alpha-calcium fluoride, Pt substituting for Ca by HSE (remark: this charge state isn't settled) => nearest-neighbor Pt-F distance (charge state -1) 2.10 Å, displacement of Pt from the lattice site in charge state -1 1.13 Å, nearest-neighbor Pt-F distance (charge state -2) 2.01 Å, displacement of Pt from the lattice site in charge state -2 1.26 Å, nearest-neighbor Pt-Ca distance (charge state -4) 2.74 Å, displacement of Pt from the lattice site in charge state -4 1.31 Å